First-principles data

Cu2Ag2TeO6 (C2/m) by r²SCAN -> Ag-projected mean phonon frequency 94 cm⁻¹, Cu-projected mean phonon frequency 197 cm⁻¹, Te-projected mean phonon frequency 243 cm⁻¹, O-projected mean phonon frequency 446 cm⁻¹
Nb3Te4 (P63/m) by r2SCAN+rVV10 -> Nb-projected mean phonon frequency 170 cm⁻¹, Te-projected mean phonon frequency 129 cm⁻¹
rhombohedral double perovskite OsCrSr2O6 by r2SCAN+U -> Sr-projected mean phonon frequency 133 cm⁻¹, Cr-projected mean phonon frequency 306 cm⁻¹, Os-projected mean phonon frequency 203 cm⁻¹, O-projected mean phonon frequency 422 cm⁻¹
NaClO3 (P213) by r²SCAN -> Na-projected mean phonon frequency 168 cm⁻¹, Cl-projected mean phonon frequency 490 cm⁻¹, O-projected mean phonon frequency 421 cm⁻¹
ZrYSr2O6 (P21/c) by r²SCAN -> Sr-projected mean phonon frequency 119 cm⁻¹, Y-projected mean phonon frequency 168 cm⁻¹, Zr-projected mean phonon frequency 145 cm⁻¹, O-projected mean phonon frequency 334 cm⁻¹
K4BaV2S8 (Ibam) by r2SCAN+rVV10 -> K-projected mean phonon frequency 100 cm⁻¹, Ba-projected mean phonon frequency 89 cm⁻¹, V-projected mean phonon frequency 320 cm⁻¹, S-projected mean phonon frequency 212 cm⁻¹
InAlSnF6 (Cm) by r2SCAN+rVV10 -> In-projected mean phonon frequency 69 cm⁻¹, Al-projected mean phonon frequency 445 cm⁻¹, Sn-projected mean phonon frequency 108 cm⁻¹, F-projected mean phonon frequency 286 cm⁻¹
PtFeSr2O6 (P21/c) by r2SCAN+U -> Sr-projected mean phonon frequency 126 cm⁻¹, Fe-projected mean phonon frequency 222 cm⁻¹, Pt-projected mean phonon frequency 203 cm⁻¹, O-projected mean phonon frequency 383 cm⁻¹
ScCuOS (R-3m) by r²SCAN -> Cu-projected mean phonon frequency 122 cm⁻¹, Sc-projected mean phonon frequency 241 cm⁻¹, O-projected mean phonon frequency 411 cm⁻¹, S-projected mean phonon frequency 260 cm⁻¹
Y2Ag2Te3Se (Cm) by r2SCAN+rVV10 -> Ag-projected mean phonon frequency 68 cm⁻¹, Y-projected mean phonon frequency 129 cm⁻¹, Te-projected mean phonon frequency 106 cm⁻¹, Se-projected mean phonon frequency 127 cm⁻¹
ZnBa2O3 (C2/c) by r²SCAN -> Ba-projected mean phonon frequency 102 cm⁻¹, Zn-projected mean phonon frequency 191 cm⁻¹, O-projected mean phonon frequency 317 cm⁻¹
ZnCdSe2 (Cm) by r2SCAN+rVV10 -> Cd-projected mean phonon frequency 102 cm⁻¹, Zn-projected mean phonon frequency 144 cm⁻¹, Se-projected mean phonon frequency 155 cm⁻¹
Tl2Ni(H2P2O7)2·2H2O (P-1) by r2SCAN+U+rVV10 -> Tl-projected mean phonon frequency 43 cm⁻¹, Ni-projected mean phonon frequency 220 cm⁻¹, H-projected mean phonon frequency 1617 cm⁻¹, P-projected mean phonon frequency 630 cm⁻¹, O-projected mean phonon frequency 499 cm⁻¹
MnFe(PO4)2 (Pmn21) by r2SCAN+U -> Mn-projected mean phonon frequency 264 cm⁻¹, Fe-projected mean phonon frequency 244 cm⁻¹, P-projected mean phonon frequency 632 cm⁻¹, O-projected mean phonon frequency 518 cm⁻¹
SrN6 (Fddd) by r²SCAN -> Sr-projected mean phonon frequency 126 cm⁻¹, N-projected mean phonon frequency 640 cm⁻¹
cubic Cu2O4Se by r²SCAN -> Cu-projected mean phonon frequency 198 cm⁻¹, Se-projected mean phonon frequency 252 cm⁻¹, O-projected mean phonon frequency 431 cm⁻¹
Au2SrS4 (I41/a) by r²SCAN -> Sr-projected mean phonon frequency 111 cm⁻¹, Au-projected mean phonon frequency 115 cm⁻¹, S-projected mean phonon frequency 262 cm⁻¹
AgMgInSe3 (Cm) by r2SCAN+rVV10 -> Ag-projected mean phonon frequency 73 cm⁻¹, Mg-projected mean phonon frequency 248 cm⁻¹, In-projected mean phonon frequency 123 cm⁻¹, Se-projected mean phonon frequency 143 cm⁻¹
Sr3AcFe2O8 (Amm2) by r2SCAN+U -> average phonon frequency ⟨ω⟩ 276 cm⁻¹, equivalent Debye temperature for the first phonon frequency moment 529 K, largest phonon band gap 0 cm⁻¹, zero-point energy 51.3 meV per atom, heat capacity per unit mass at constant volume and 298 K 0.404 J/(g K)
AgYLa2S5 (Cmc21) by r²SCAN -> Ag-projected mean phonon frequency 77 cm⁻¹, La-projected mean phonon frequency 102 cm⁻¹, Y-projected mean phonon frequency 147 cm⁻¹, S-projected mean phonon frequency 222 cm⁻¹
HoSr2SbO6 (P21/c) by r²SCAN -> Sr-projected mean phonon frequency 130 cm⁻¹, Ho-projected mean phonon frequency 153 cm⁻¹, Sb-projected mean phonon frequency 251 cm⁻¹, O-projected mean phonon frequency 405 cm⁻¹
Fe4CoZnO8 (F-43m) by r2SCAN+U -> Zn-projected mean phonon frequency 184 cm⁻¹, Co-projected mean phonon frequency 210 cm⁻¹, Fe-projected mean phonon frequency 249 cm⁻¹, O-projected mean phonon frequency 444 cm⁻¹
V4SiTe4S4 (F-43m) by r²SCAN -> V-projected mean phonon frequency 218 cm⁻¹, Si-projected mean phonon frequency 328 cm⁻¹, Te-projected mean phonon frequency 114 cm⁻¹, S-projected mean phonon frequency 256 cm⁻¹
Hg2As3Br (C2/c) by r2SCAN+rVV10 -> Hg-projected mean phonon frequency 67 cm⁻¹, As-projected mean phonon frequency 179 cm⁻¹, Br-projected mean phonon frequency 76 cm⁻¹
W2BiKO8 (C2/c) by r²SCAN -> K-projected mean phonon frequency 107 cm⁻¹, Bi-projected mean phonon frequency 93 cm⁻¹, W-projected mean phonon frequency 198 cm⁻¹, O-projected mean phonon frequency 443 cm⁻¹
Al2Mg2Se5 (P-3m1) by r2SCAN+rVV10 -> Mg-projected mean phonon frequency 221 cm⁻¹, Al-projected mean phonon frequency 303 cm⁻¹, Se-projected mean phonon frequency 143 cm⁻¹
MnVF5·2H2O (Imma) by r2SCAN+U -> Mn-projected mean phonon frequency 190 cm⁻¹, V-projected mean phonon frequency 327 cm⁻¹, O-projected mean phonon frequency 380 cm⁻¹, H-projected mean phonon frequency 1673 cm⁻¹, F-projected mean phonon frequency 285 cm⁻¹
MoV2F8 (C2/m) by r2SCAN+U -> average phonon frequency ⟨ω⟩ 285 cm⁻¹, equivalent Debye temperature for the first phonon frequency moment 546 K, largest phonon band gap 49 cm⁻¹, zero-point energy 52.9 meV per atom, heat capacity per unit mass at constant volume and 298 K 0.658 J/(g K)
Pb2SrO2Se (P21/m) by r²SCAN -> Sr-projected mean phonon frequency 122 cm⁻¹, Pb-projected mean phonon frequency 87 cm⁻¹, O-projected mean phonon frequency 365 cm⁻¹, Se-projected mean phonon frequency 93 cm⁻¹
CrPdO2 delafossite by r2SCAN+U -> Pd-projected mean phonon frequency 156 cm⁻¹, Cr-projected mean phonon frequency 325 cm⁻¹, O-projected mean phonon frequency 527 cm⁻¹
TaGe (P213) by r²SCAN -> Ta-projected mean phonon frequency 136 cm⁻¹, Ge-projected mean phonon frequency 190 cm⁻¹
Mg6GaO8 (Fm-3m) by r²SCAN -> average phonon frequency ⟨ω⟩ 374 cm⁻¹, equivalent Debye temperature for the first phonon frequency moment 717 K, largest phonon band gap 0 cm⁻¹, zero-point energy 69.5 meV per atom, heat capacity per unit mass at constant volume and 298 K 0.828 J/(g K)